{"formula": "InSb3STeSe4", "sg": "Cm", "xc": "optB88-vdW", "remark": "doubtful", "hole mass (harmonic mean over directions) [m_e]": 0.322}
{"formula": "K3RbZnAs2", "sg": "R3m", "xc": "r2SCAN", "calculated smallest direct gap [eV]": 1.181}
{"formula": "Rb2SnCl2Br4", "sg": "C2/m", "xc": "PBEsol", "formation energy [eV per atom]": -1.43}
{"formula": "Mo1 O6 Rb1 Se1", "sg": "No. 149", "xc": "OFR2", "density of states within about 0.2 eV of the Fermi level [states/eV per atom]": 0.194}
{"formula": "Pt3 S2 Se4", "sg": "No. 156", "xc": "r²SCAN+rVV10", "volume [Å³ per atom]": 20.3}
{"formula": "cobalt monosilicide", "sg": "No. 12", "xc": "PBEsol+DMFT", "largest lasting moment of a d shell in the paramagnet [μB]": 0.151, "largest instantaneous moment of a d shell [μB]": 1.356, "mass enhancement of the quasiparticles": 1.331}
{"formula": "Pb2 S3 Se1 Zn2", "sg": "No. 166", "xc": "PET-OMAD-S (machine-learned potential)", "lowest optical phonon at the zone centre (negative if imaginary) [cm⁻¹]": -102.5}
{"formula": "Br1 I1 Sr1", "sg": "No. 129", "xc": "PET-MAD-S 1.6 (machine-learned potential)", "formation energy [eV per atom]": -2.32}